Electron carriers in CaCuTeF in P4/nmm was studied in r2SCAN with spin–orbit coupling, where its thermoelectric power (TEP) at 300 K with doping of 1e+18 per cubic centimetre equals -676 μV K⁻¹, its thermoelectric power (TEP) at 300 K with doping of 1e+19 per cubic centimetre equals -478 μV K⁻¹, its thermoelectric power (TEP) at 300 K with doping of 1e+20 per cubic centimetre equals -283 μV K⁻¹ and its thermoelectric power (TEP) at 300 K with doping of 1e+21 per cubic centimetre equals -116 μV K⁻¹.

Electron carriers in Ba2GeO4 in P2_1/c was studied in HSE06 with spin–orbit coupling, where its thermoelectric power (TEP) at 300 K with doping of 1e+18 per cubic centimetre equals -372 μV K⁻¹, its thermoelectric power (TEP) at 300 K with doping of 1e+19 per cubic centimetre equals -185 μV K⁻¹ and its thermoelectric power (TEP) at 300 K with doping of 1e+20 per cubic centimetre equals -55 μV K⁻¹.

Hole transport in MgZnO2 in R-3m was studied in r2SCAN with spin–orbit coupling, where its thermoelectric power (TEP) at 300 K with doping of 1e+18 per cubic centimetre equals 712 μV K⁻¹, its thermoelectric power (TEP) at 300 K with doping of 1e+19 per cubic centimetre equals 515 μV K⁻¹, its thermoelectric power (TEP) at 300 K with doping of 1e+20 per cubic centimetre equals 324 μV K⁻¹ and its thermoelectric power (TEP) at 300 K with doping of 1e+21 per cubic centimetre equals 185 μV K⁻¹.

Electron carriers in Y2ZnTiO6 in P2_1/c was studied in HSE06 with spin–orbit coupling, where its thermoelectric power (TEP) at 300 K with doping of 1e+18 per cubic centimetre equals -563 μV K⁻¹, its thermoelectric power (TEP) at 300 K with doping of 1e+19 per cubic centimetre equals -366 μV K⁻¹, its thermoelectric power (TEP) at 300 K with doping of 1e+20 per cubic centimetre equals -182 μV K⁻¹ and its thermoelectric power (TEP) at 300 K with doping of 1e+21 per cubic centimetre equals -66 μV K⁻¹.

Within r2SCAN with spin–orbit coupling, holes in AgAsSe3F6 in C2/m is found to have a thermoelectric power (TEP) at 300 K with doping of 1e+18 per cubic centimetre of 667 μV K⁻¹, a thermoelectric power (TEP) at 300 K with doping of 1e+19 per cubic centimetre of 469 μV K⁻¹, a thermoelectric power (TEP) at 300 K with doping of 1e+20 per cubic centimetre of 274 μV K⁻¹ and a thermoelectric power (TEP) at 300 K with doping of 1e+21 per cubic centimetre of 94 μV K⁻¹.

Hole transport in CuSnSbSe3 in P2_1/m was studied in HSE06 with spin–orbit coupling, where its thermoelectric power (TEP) at 300 K with doping of 1e+18 per cubic centimetre equals 495 μV K⁻¹, its thermoelectric power (TEP) at 300 K with doping of 1e+19 per cubic centimetre equals 299 μV K⁻¹, its thermoelectric power (TEP) at 300 K with doping of 1e+20 per cubic centimetre equals 123 μV K⁻¹ and its thermoelectric power (TEP) at 300 K with doping of 1e+21 per cubic centimetre equals 40 μV K⁻¹.

Within HSE06, holes in TbIrSi3 in I4mm is found to have a thermoelectric power (TEP) at 300 K with doping of 1e+18 per cubic centimetre of 3 μV K⁻¹, a thermoelectric power (TEP) at 300 K with doping of 1e+19 per cubic centimetre of 3 μV K⁻¹, a thermoelectric power (TEP) at 300 K with doping of 1e+20 per cubic centimetre of 3 μV K⁻¹ and a thermoelectric power (TEP) at 300 K with doping of 1e+21 per cubic centimetre of 2 μV K⁻¹.

Electron carriers in SrCaP2 in P-62m was studied in r2SCAN with spin–orbit coupling (remark: The undoped crystal's own electrons and holes change the coefficient by 10 μV/K or more up to 10¹⁹ per cm³ at 900 K, and the second set's often at heavier doping and lower temperature too. Those values hang on the gap, and on giving electrons and holes the same relaxation time. r2SCAN usually makes a gap too narrow. HSE06 gives these bands a gap of 1.11 eV), where its thermoelectric power (TEP) at 300 K with doping of 1e+18 per cubic centimetre equals -491 μV K⁻¹, its thermoelectric power (TEP) at 300 K with doping of 1e+19 per cubic centimetre equals -302 μV K⁻¹, its thermoelectric power (TEP) at 300 K with doping of 1e+20 per cubic centimetre equals -176 μV K⁻¹ and its thermoelectric power (TEP) at 300 K with doping of 1e+21 per cubic centimetre equals -65 μV K⁻¹.

Within HSE06 with spin–orbit coupling, hole transport in Ba2CaSnS4 in P2/m is found to have a thermoelectric power (TEP) at 300 K with doping of 1e+18 per cubic centimetre of 494 μV K⁻¹, a thermoelectric power (TEP) at 300 K with doping of 1e+19 per cubic centimetre of 304 μV K⁻¹, a thermoelectric power (TEP) at 300 K with doping of 1e+20 per cubic centimetre of 163 μV K⁻¹ and a thermoelectric power (TEP) at 300 K with doping of 1e+21 per cubic centimetre of 82 μV K⁻¹.

Within r2SCAN with spin–orbit coupling, hole transport in Rb2Li14Pb3O14 in Immm is found to have a thermoelectric power (TEP) at 300 K with doping of 1e+18 per cubic centimetre of 708 μV K⁻¹, a thermoelectric power (TEP) at 300 K with doping of 1e+19 per cubic centimetre of 510 μV K⁻¹, a thermoelectric power (TEP) at 300 K with doping of 1e+20 per cubic centimetre of 314 μV K⁻¹ and a thermoelectric power (TEP) at 300 K with doping of 1e+21 per cubic centimetre of 138 μV K⁻¹.

Within r2SCAN with spin–orbit coupling, holes in Ti2TlC in P63/mmc (remark: The undoped crystal's own electrons and holes change the coefficient by 10 μV/K or more up to 10²¹ per cm³ at 300 K, up to 10²¹ at 600 K and up to 10²¹ at 900 K, and the second set's often at heavier doping and lower temperature too. Those values hang on the overlap, and on giving electrons and holes the same relaxation time. r2SCAN can close a real gap. HSE06 gives these bands no gap) is found to have a thermoelectric power (TEP) at 300 K with doping of 1e+18 per cubic centimetre of 10 μV K⁻¹, a thermoelectric power (TEP) at 300 K with doping of 1e+19 per cubic centimetre of 10 μV K⁻¹, a thermoelectric power (TEP) at 300 K with doping of 1e+20 per cubic centimetre of 10 μV K⁻¹ and a thermoelectric power (TEP) at 300 K with doping of 1e+21 per cubic centimetre of 12 μV K⁻¹.

Within HSE06 with spin–orbit coupling, hole transport in BiSiTe3 in R-3 is found to have a thermoelectric power (TEP) at 300 K with doping of 1e+18 per cubic centimetre of 336 μV K⁻¹, a thermoelectric power (TEP) at 300 K with doping of 1e+19 per cubic centimetre of 174 μV K⁻¹, a thermoelectric power (TEP) at 300 K with doping of 1e+20 per cubic centimetre of 94 μV K⁻¹ and a thermoelectric power (TEP) at 300 K with doping of 1e+21 per cubic centimetre of 29 μV K⁻¹.

Hole transport in TiS2 in P6_3mc was studied in HSE06 with spin–orbit coupling, where its thermoelectric power (TEP) at 300 K with doping of 1e+18 per cubic centimetre equals 418 μV K⁻¹, its thermoelectric power (TEP) at 300 K with doping of 1e+19 per cubic centimetre equals 235 μV K⁻¹, its thermoelectric power (TEP) at 300 K with doping of 1e+20 per cubic centimetre equals 108 μV K⁻¹ and its thermoelectric power (TEP) at 300 K with doping of 1e+21 per cubic centimetre equals 30 μV K⁻¹.

Within r2SCAN with spin–orbit coupling, electron carriers in SrAs2O6 in P6_3/mcm is found to have a thermoelectric power (TEP) at 300 K with doping of 1e+18 per cubic centimetre of -400 μV K⁻¹, a thermoelectric power (TEP) at 300 K with doping of 1e+19 per cubic centimetre of -209 μV K⁻¹ and a thermoelectric power (TEP) at 300 K with doping of 1e+20 per cubic centimetre of -68 μV K⁻¹.

Within HSE06 with spin–orbit coupling, hole transport in aragonite-type BaCO3 is found to have a thermoelectric power (TEP) at 300 K with doping of 1e+18 per cubic centimetre of 715 μV K⁻¹, a thermoelectric power (TEP) at 300 K with doping of 1e+19 per cubic centimetre of 516 μV K⁻¹, a thermoelectric power (TEP) at 300 K with doping of 1e+20 per cubic centimetre of 320 μV K⁻¹ and a thermoelectric power (TEP) at 300 K with doping of 1e+21 per cubic centimetre of 132 μV K⁻¹.

Hole transport in Pb2Ti3O8 in C2/m was studied in HSE06 with spin–orbit coupling, where its thermoelectric power (TEP) at 300 K with doping of 1e+18 per cubic centimetre equals 456 μV K⁻¹, its thermoelectric power (TEP) at 300 K with doping of 1e+19 per cubic centimetre equals 262 μV K⁻¹, its thermoelectric power (TEP) at 300 K with doping of 1e+20 per cubic centimetre equals 99 μV K⁻¹ and its thermoelectric power (TEP) at 300 K with doping of 1e+21 per cubic centimetre equals 25 μV K⁻¹.